Calculated properties

compound	system	functional	remark	Co 2p3/2 binding energy shift relative to the substrate peak [eV]	Co 2p3/2 BE shift from the substrate line (initial-state part only) [eV]	screening component of the substrate-referenced cobalt 2p3/2 binding-energy shift [eV]
pristine Co(0001)	surface Co atom (bonded to 9 Co, and to Br of the adsorbate; 0.1 Å above the adsorbate-free surface's top heavy atom; one of 3 alike) beside reacted HBr (split into Br (on Co) and H (on Co)), θ = 1.19 nm⁻²	r2SCAN ΔSCF on r2SCAN+rVV10 geometries	other products may be lower; about the mean of a spin-split line	-0.15	-0.18	0.03